dried amorphous SiO2, with strained, exposed Si and 1.4 free OH per nm², reaction O-H* + AlMe3 → O-AlMe2* + CH4 (first ligand exchange), 1.45 nm² cell | transition-state theory on RPBE//r2SCAN+rVV10 (remark: r2SCAN+rVV10 missed its lab check on barriers; one patch of a glass that a learned potential made) | log10 of the rate in s⁻¹ per unoccupied site for gas-phase reactant at 1 Torr crossing the barrier at 300 °C: -2.3 | log10 of the rate in s⁻¹ per unoccupied site for gas-phase reactant at 1 Torr crossing the barrier at 400 °C: -1.9
hydroxylated monoclinic HfO2(-111), with 2.3 terminal OH and 2.3 bridging OH per nm², reaction O-ZnEt* + H2O → O-Zn(OH)* + C2H6 (co-reactant's ligand exchange; following O-H* + ZnEt2 → O-ZnEt* + C2H6; the grafted Zn is bonded to one O and one OH of the surface), 1.31 nm² cell | transition-state theory on RPBE//r2SCAN+rVV10 (remark: r2SCAN+rVV10 missed its lab check on barriers; a higher saddle may lie on the way) | log10 of the rate in s⁻¹ per unoccupied site for gas-phase reactant at 1 Torr crossing the barrier at 300 °C: 0.5 | log10 of the rate in s⁻¹ per unoccupied site for gas-phase reactant at 1 Torr crossing the barrier at 400 °C: 0.7 | log10 of the rate constant in s⁻¹ from the adsorbed state at 100 °C: 2.7 | log10 of the rate constant in s⁻¹ from the adsorbed state at 200 °C: 4.9 | log10 of the rate constant in s⁻¹ from the adsorbed state at 300 °C: 6.4 | log10 of the rate constant in s⁻¹ from the adsorbed state at 400 °C: 7.4
(2×1)-reconstructed Si0.5Ge0.5(100) surface with each dimer atom terminated by one hydrogen atom, etch step (*Ge)(*Si)(*SiH)GeF + HF(g) → (*Ge)(*SiH)GeF2 + *SiH (HF breaking the Ge-Si back bond), Ge centre, starting bond lengths Ge–F 1.77 Å, Ge–Si 2.40 Å, Ge–Si 2.46 Å, Ge–Ge 2.44 Å, 2.40 Å bond cleaved, surface area per cell 1.22 nm² | transition-state theory on HSE06-D3(BJ)//r2SCAN+rVV10 (remark: r2SCAN+rVV10 missed its lab check on barriers; one random arrangement of the alloy) | log10 of the forward rate per vacant site (s⁻¹) from the gas at a reactant partial pressure of 1 Torr and 25 °C: -21.3 | log10 of the forward rate per vacant site (s⁻¹) from the gas at a reactant partial pressure of 1 Torr and 250 °C: -10.9 | log10 of the forward rate per vacant site (s⁻¹) from the gas at a reactant partial pressure of 1 Torr and 600 °C: -5.3 | log10 of the rate constant in s⁻¹ for reaction from the adsorbed state at 25 °C: -19.2 | log10 of the rate constant in s⁻¹ for reaction from the adsorbed state at 250 °C: -5.7 | log10 of the rate constant in s⁻¹ for reaction from the adsorbed state at 600 °C: 1.6
Si(110) with a single hydrogen atom chemisorbed on each first-layer silicon atom, etch step H2O2(g) → H2O (near the surface, with no covalent bond to it) + O (on the site's own Si and its neighbour Si), with the surface's Si-Si (the named bond) parted (the first reaction of H2O2 near the Si-Si chain bond of (*Si)(*SiH)2SiF), 1.25 nm² surface cell | transition-state theory on rev-vdW-DF2//r2SCAN+rVV10 (remark: r2SCAN+rVV10 missed its lab check on barriers; another bond may react more easily) | log10 of the forward rate per vacant site (s⁻¹) from the gas at a reactant partial pressure of 1 Torr and 25 °C: -1.4 | log10 of the forward rate per vacant site (s⁻¹) from the gas at a reactant partial pressure of 1 Torr and 250 °C: 0.1 | log10 of the forward rate per vacant site (s⁻¹) from the gas at a reactant partial pressure of 1 Torr and 600 °C: 1.2 | log10 of the rate constant in s⁻¹ for reaction from the adsorbed state at 25 °C: 5.0 | log10 of the rate constant in s⁻¹ for reaction from the adsorbed state at 250 °C: 8.0
hydrogen-passivated Ge(100)-2×1 surface with one hydrogen atom on each dimer atom, etch step (*Ge)Ge(OH)3 + HF(g) → *GeH + GeF(OH)3(g) (HF breaking the last Ge-Ge back bond; once the site has reacted with 2 H2O), 1.28 nm² surface cell | transition-state theory on HSE06-D3(BJ)//r2SCAN+rVV10 (remark: r2SCAN+rVV10 missed its lab check on barriers) | log10 of the forward rate per vacant site (s⁻¹) from the gas at a reactant partial pressure of 1 Torr and 25 °C: -22.3 | log10 of the forward rate per vacant site (s⁻¹) from the gas at a reactant partial pressure of 1 Torr and 250 °C: -11.6 | log10 of the forward rate per vacant site (s⁻¹) from the gas at a reactant partial pressure of 1 Torr and 600 °C: -5.8 | log10 of the rate constant in s⁻¹ for reaction from the adsorbed state at 25 °C: -20.0 | log10 of the rate constant in s⁻¹ for reaction from the adsorbed state at 250 °C: -5.9 | log10 of the rate constant in s⁻¹ for reaction from the adsorbed state at 600 °C: 1.7
H-precovered 4H-SiC(000-1) surface with bilayer steps, bare only where the reaction needs open sites, reaction H(g) + F* → HF(g) (abstraction by a radical) at a surface Si atom at a step's edge, neighbouring Si site occupied by H, cell area 2.62 nm² | transition-state theory on HSE06-D3(BJ)//r2SCAN+rVV10 (remark: r2SCAN+rVV10 missed its lab check on barriers) | log10 of the rate in s⁻¹ per unoccupied site for gas-phase reactant at 1 Torr crossing the barrier at 1100 °C: 0.2 | log10 of the rate in s⁻¹ per unoccupied site for gas-phase reactant at 1 Torr crossing the barrier at 1350 °C: 1.1 | log10 of the rate in s⁻¹ per unoccupied site for gas-phase reactant at 1 Torr crossing the barrier at 1600 °C: 1.8
bare GaN(10-10), etch step CF3I(g) → CF3 (on 1 Ga) + I (on 1 Ga), where the CF3 is held only through its F, with no bond from its C to the surface (CF3I breaking its C-I bond), 0.99 nm² cell | transition-state theory on RPBE//r2SCAN+rVV10 (remark: not checked against measurements) | log10 of the forward rate per vacant site (s⁻¹) from the gas at a reactant partial pressure of 1 Torr and 250 °C: -8.2 | log10 of the forward rate per vacant site (s⁻¹) from the gas at a reactant partial pressure of 1 Torr and 600 °C: -3.7 | log10 of the rate constant in s⁻¹ for reaction from the adsorbed state at 25 °C: -9.0 | log10 of the rate constant in s⁻¹ for reaction from the adsorbed state at 250 °C: 0.7 | log10 of the rate constant in s⁻¹ for reaction from the adsorbed state at 600 °C: 5.9
β-phase ZrF4(-111), ligand transfer F* + SnCl4 → Cl* + SnFCl3, which hands Cl to a top Zr atom (originally bonded to 6 F), 1.80 nm² surface cell | transition-state theory on rev-vdW-DF2//r2SCAN+rVV10 (remark: r2SCAN+rVV10 missed its lab check on barriers; a lower path may exist; the products lie above the transition state; the saddle may be that of another motion) | base-10 logarithm of the forward rate per unoccupied site in s⁻¹, from the gas at 1 Torr, 150 °C: -4.5 | base-10 logarithm of the forward rate per unoccupied site in s⁻¹, from the gas at 1 Torr, 250 °C: -3.6 | base-10 logarithm of the forward rate per unoccupied site in s⁻¹, from the gas at 1 Torr, 350 °C: -2.9 | log10 of the rate constant (s⁻¹) from the adsorbed state at 150 °C: 2.7 | log10 of the rate constant (s⁻¹) from the adsorbed state at 250 °C: 4.4 | log10 of the rate constant (s⁻¹) from the adsorbed state at 350 °C: 5.5
diamond (110) face with all other surface sites capped by H atoms, reaction PH3(g) → PH2* + H* (dissociative adsorption) at two bonded surface atoms (bare C and bare C), 1.07 nm² surface cell | transition-state theory on RPBE//r2SCAN+rVV10 (remark: r2SCAN+rVV10 missed its lab check on barriers) | log10 of the rate in s⁻¹ per unoccupied site for gas-phase reactant at 1 Torr crossing the barrier at 700 °C: 1.2 | log10 of the rate in s⁻¹ per unoccupied site for gas-phase reactant at 1 Torr crossing the barrier at 900 °C: 1.7 | log10 of the rate in s⁻¹ per unoccupied site for gas-phase reactant at 1 Torr crossing the barrier at 1100 °C: 2.2
clean GaAs(110) with its in-plane lattice constants changed by +1.5%, reaction AsH3(g) → AsH2* + H* (dissociative adsorption; AsH2 goes to the Ga atom and H to the As atom) at two bonded surface atoms (bare Ga and bare As), 1.39 nm² surface cell | transition-state theory on r2SCAN+rVV10 (remark: this method missed its lab check on barriers) | log10 of the rate in s⁻¹ per unoccupied site for gas-phase reactant at 1 Torr crossing the barrier at 400 °C: -1.2 | log10 of the rate in s⁻¹ per unoccupied site for gas-phase reactant at 1 Torr crossing the barrier at 550 °C: -0.5 | log10 of the rate in s⁻¹ per unoccupied site for gas-phase reactant at 1 Torr crossing the barrier at 700 °C: 0.1 | log10 of the rate constant in s⁻¹ from the adsorbed state at 400 °C: 4.3 | log10 of the rate constant in s⁻¹ from the adsorbed state at 550 °C: 5.8 | log10 of the rate constant in s⁻¹ from the adsorbed state at 700 °C: 6.8
a-Si2N2O slab carrying 1.7 NH2, 3.4 OH and 3.4 NH per nm² of surface, etch step (*N)(*O)2Si(NH2) + HF(g) → (*N)(*O)SiF(NH2) + *OH (HF breaking the Si-O back bond, with a neighbouring group of the surface as the proton's relay), Si site with initial bond lengths Si-O 1.63, 1.64 Å and Si-N 1.71, 1.72 Å, breaking the 1.63 Å bond, 1.18 nm² cell | transition-state theory on rev-vdW-DF2//r2SCAN+rVV10 (remark: r2SCAN+rVV10 missed its lab check on barriers; its edge-sharing tetrahedra may be unusually reactive; one patch of a glass that a learned potential made; one site of one small amorphous model; the surface is metastable, as it has a lower form) | log10 of the forward rate per vacant site (s⁻¹) from the gas at a reactant partial pressure of 1 Torr and 250 °C: -5.5 | log10 of the forward rate per vacant site (s⁻¹) from the gas at a reactant partial pressure of 1 Torr and 600 °C: -2.4 | log10 of the rate constant in s⁻¹ for reaction from the adsorbed state at 25 °C: -15.4 | log10 of the rate constant in s⁻¹ for reaction from the adsorbed state at 250 °C: -3.1 | log10 of the rate constant in s⁻¹ for reaction from the adsorbed state at 600 °C: 3.5
slab of In0.5Ga0.5P(001)-2×2 with an adlayer of H atoms, reaction Zn(C2H5)2(g) + H* → ZnC2H5* + C2H6(g) (exchange with a surface group; the molecule's C atom bonds to the surface group's H atom, and the rest of the molecule stays on the surface) at a surface P atom, singly H-terminated dimers, 1.28 nm² in-plane cell | transition-state theory on RPBE//r2SCAN+rVV10 (remark: not checked against measurements; one random arrangement of the alloy) | log10 of the gas-surface reaction rate per available site (s⁻¹) at a reactant partial pressure of 1 Torr and 400 °C: -6.6 | log10 of the gas-surface reaction rate per available site (s⁻¹) at a reactant partial pressure of 1 Torr and 550 °C: -5.1 | log10 of the gas-surface reaction rate per available site (s⁻¹) at a reactant partial pressure of 1 Torr and 700 °C: -4.0